First-principles data

[r2SCAN, of the electrons alone, at long wavelengths] tetragonal Na2BaUOS4 (space group P4/m): refractive index = 2.482, birefringence δ = 0.382